First-principles data

Formula	System	Functional	Remark	Transition level above valence band of amorphous In2O3 (+2/0) [eV]
oxygen vacancy (V_O) close to the interface between amorphous HfO$_{2}$ and amorphous In$_{2}$O$_{3}$	distance to interface 1 = 5.0 Å, in a-In$_{2}$O$_{3}$, In coordination number 4	TASK	one site in one model; one charge is only metastable; the glass itself may hold the carrier; the defect moves or rebonds away from this site; not converged with the cell's size; a lower structure may be missing; the same calculation in HSE06 missed its lab check	2.39